DFT results

Within scalar-relativistic CCSD(T), a neutral Mg atom interacting with a neutral Os atom in vacuum (lowest electronic state found, unrestricted calculation) (remark: unlike r2SCAN's) is found to have a difference between the numbers of majority- and minority-spin electrons at 1.4 Å of 0.00.

orthorhombic Ru2Si [#62] was studied in PBEsol + non-self-consistent spin-orbit coupling on rescaled r²SCAN geometries, where its bulk density of states at the Fermi energy equals 0.729 states/(eV atom).